rhombohedral AlNiCo$_{2}$ (11$\bar{2}$0) surface (No. 160), 5.1 Å thick film
functional: GGA-PBEsol
vacuum work function: 4.41 eV